First-principles data

DFT (PBE) predicts that Os6VB3 (space group Cm, No. 8) has a largest spin moment on one atom of 0.000 μB.
DFT (PBE) predicts that Co6NbTi (space group P6_3/mmc, No. 194) has a largest spin moment on one atom of 0.940 μB.
DFT (PBE) gives VTi3O8 (space group P-4m2, No. 115) (-3% [001] uniaxial strain) a largest spin moment on one atom of 0.935 μB, an energy relative to the unstrained cell of 3.740 meV/atom and a uniaxial stress, positive in tension of -3.289 GPa.
rev-vdW-DF2 predicts that Cr2OSBr2 (space group Pmm2, No. 25) has a largest spin moment on one atom of 2.960 μB.